{"formula": "zinc-blende GaAs", "case": "As_Ga-O_As associate, charge -1, Cs symmetry, local vibrational mode: the highest of 2, an asymmetric Ga-O-Ga stretch", "xc": "DFT (r2SCAN)", "remark": "may depend on the cell's size and k-points", "harmonic vibrational frequency [cm^-1]": 623, "¹⁸O-labelled mode wavenumber in the harmonic approximation (label replacing the ¹⁶O of the defect) [cm^-1]": 591}
{"formula": "Rh on W's site in free-standing monolayer 2H-WSe2", "xc": "hybrid DFT (HSE06)", "remark": "such sites, shapes and spins missed their lab check", "total spin magnetisation (q = +2) [μ_B]": 1, "separation between the Rh atom and its closest neighbour, Se, for q = +2 [angstrom]": 2.45, "q_Bader(Rh), charge state +2 [e]": 0.08, "total spin magnetisation (q = +1) [μ_B]": 0.0, "separation between the Rh atom and its closest neighbour, Se, for q = +1 [angstrom]": 2.43, "q_Bader(Rh), charge state +1 [e]": 0.07}
{"formula": "the gas-phase reaction BH2F → BF + H2", "xc": "transition-state theory on CCSD(T)//PBE0-D3(BJ) with Lindemann falloff", "remark": "the same calculation in ωB97M-V missed its lab check on main-group rates", "log10 of the rate coefficient in s⁻¹ at 300 °C with N2 as bath gas at 100 Pa": -24.7}
{"formula": "single Cs atom on freestanding graphene containing a V6 pore (one missing hexagon)", "case": "at its landing site", "xc": "r2SCAN+rVV10", "Bader partial charge of cesium [e]": 0.84, "Hirshfeld atomic spin moment, Cs [μ_B]": 0.02, "M_tot [μ_B]": 1, "shortest Cs-C distance [angstrom]": 3.15}
{"formula": "wurtzite Al0.67Sc0.33N with Y on 2.08% of the cation sites", "case": "stress-free, one quasi-random Al31Sc16YN48 cell", "xc": "DFT (r2SCAN)", "ε_⊥(0) relative to c at fixed strain": 9.63, "ε_33^S (static)": 13.09}
{"formula": "initially bare (110)-oriented rutile TiO2 after a surface uptake of 7.8 × 10¹⁴ HCl/cm²", "case": "1.15 nm² surface cell", "xc": "HSE06//r2SCAN+rVV10", "remark": "a rebuilt layer, which a real surface needn't reach; sensitive to the slab's thickness", "surface-modification-induced change in vacuum level relative to the electrostatic potential at the slab center [eV]": 1.41}
{"formula": "gas-phase RuF(OH) fragmentation yielding RuF and OH", "xc": "ωB97M-V//ωB97X-D3(BJ)", "remark": "not checked against measurements", "bond cleavage energy at 0 K [eV]": 3.93}
{"formula": "amorphous indium gallium zinc oxide with an atomic ratio of In:Ga:Zn = 3:1:2", "case": "In atom (neighbours O at 2.07, 2.10, 2.11, 2.21 and 2.41 Å; nearest metal Zn at 3.01 Å; 2.28 Å from the defect) at an O vacancy (charge +1; the missing O was bonded to 4 In; nearest metals In at 1.9 Å, In at 2.2 Å, In at 2.3 Å, In at 2.4 Å and Ga at 3.4 Å)", "xc": "DFT (r2SCAN)", "remark": "not checked against measurements; a learned potential made the glass; it may ionize in a larger cell; this method's Ga and In couplings were 30 to 70% too small in two measured radicals; the isotropic part lacks core polarization", "isotropic ¹¹⁵In HFCC [MHz]": 127, "smallest-magnitude principal value of the ¹¹⁵In hyperfine tensor [MHz]": 121, "¹¹⁵In hyperfine coupling tensor principal component (intermediate in magnitude) [MHz]": 122, "¹¹⁵In HFCC (largest-magnitude principal component) [MHz]": 137}
{"formula": "gas-phase DI process e⁻ + ZrCl(NH2) → 2e⁻ + ZrCl⁺ + NH2", "xc": "ωB97M-V//ωB97X-D3(BJ)", "remark": "not checked against measurements; a ground state's spin is unsure", "0 K thermochemical threshold energy [eV]": 10.98}
{"formula": "reaction of adsorbed NH3 with adsorbed F to form adsorbed NH2 and adsorbed HF on the Al-terminated (110) facet of Al3Ti", "xc": "r2SCAN+rVV10//rev-vdW-DF2", "remark": "the same calculation in rev-vdW-DF2 missed its lab check; a lower minimum lies just before the saddle", "E_a relative to separately adsorbed reactants [eV]": 1.59}
{"formula": "Al2O3", "sg": "No. 167", "case": "corundum structure, (01-12)[01-1-1] shear, all other stress components relaxed", "xc": "RPBE", "Cauchy shear stress τ under 1.4% shear deformation [GPa]": 2.30, "Cauchy shear stress τ under 3.5% shear deformation [GPa]": 5.75, "Cauchy shear stress τ under 7% shear deformation [GPa]": 11.3, "Cauchy shear stress τ under 10.5% shear deformation [GPa]": 16.6, "Cauchy shear stress τ under 14% shear deformation [GPa]": 21.5, "Cauchy shear stress τ under 17.5% shear deformation [GPa]": 26.1}
{"formula": "molecular O2 trapped interstitially in an amorphous In/Ga/Zn oxide, In:Ga:Zn = 1:2:1", "case": "charge -2, as a peroxide ion, with O bonded to Ga at 1.87 Å, In at 2.13 Å, and O bonded to Zn at 1.97 Å, In at 2.54 Å", "xc": "DFT (r2SCAN)", "remark": "a learned potential made the glass", "O–O bond length [angstrom]": 1.510, "highest defect-mode frequency in the harmonic, fixed-host approximation [cm^-1]": 850, "mean Bader charge on those oxygen atoms [e]": -0.73}
{"formula": "aqueous conversion of [Sc(C2H6O7P2)(H2O)5]⁺ (capped trigonal prismatic, singlet, ligand bound by 2 phosphoryl O, protonated at alcohol O and phosphoryl O ×2) to [Sc(C2H6O7P2)(H2O)6]⁺ (square antiprismatic, singlet, ligand bound by 2 phosphoryl O, protonated at alcohol O and phosphoryl O ×2)", "case": "balanced by liquid water; ligand, in any protonation state: 1-hydroxyethane-1,1-diphosphonate", "xc": "PBE0-D3(BJ)/SMD//B3LYP-D4 with no outer waters", "remark": "not checked against measurements", "Gibbs energy change under standard-state conditions at 25 °C [kJ mol⁻¹]": 11.5}
{"formula": "one Fe atom on suspended single-layer 1H-MoSe2 with two vertically aligned Se vacancies, one per face", "case": "at its landing site", "xc": "r2SCAN+rVV10", "remark": "this method missed its lab check", "perpendicular distance from the mid-plane of the sheet [angstrom]": 1.76}
{"formula": "the reaction CH3N(C)CH2CN(CH)CH3* → CH3N(C)CH2CNCH3* + CH* on Ni(111)", "xc": "harmonic transition-state theory on rev-vdW-DF2", "remark": "this method missed its lab check on barriers", "log10 of the forward rate coefficient in s⁻¹ at 200 °C": 8.1, "log10 of the forward rate coefficient in s⁻¹ at 300 °C": 8.9, "log10 of the forward rate coefficient in s⁻¹ at 400 °C": 9.5, "log10 of the reverse rate constant in s⁻¹ at 300 °C, per site at unit coverages": 1.2}
{"formula": "amorphous indium gallium zinc oxide with an atomic ratio of In:Ga:Zn = 1:3:2", "case": "O atom (of a hydroxyl; neighbours Ga at 1.86 Å (which has 4 O), In at 2.13 Å (5 O); H at 0.973 Å; 0.97 Å from the defect) at interstitial H (charge +1; as a hydroxyl; nearest metals Ga at 2.3 Å, Zn at 2.7 Å, In at 2.7 Å, Ga at 2.9 Å and In at 2.9 Å), smeared by 1 eV, energy axis anchored to the peak position measured for ZnO", "xc": "r2SCAN with a full core hole", "remark": "not checked against measurements; a learned potential made the glass", "O K-edge XANES peak cross-section (only peak) [Mb]": 1.96}